First-principles data

At the HSE06 hybrid DFT level, orthorhombic Ca2LaGa3O8 (Pmc21, orthorhombic) shows a calculated energy band gap of 4.54 eV.

At the HSE06 hybrid DFT level, cubic MgBe3Te4 (P-43m, cubic) shows a calculated energy band gap of 2.82 eV.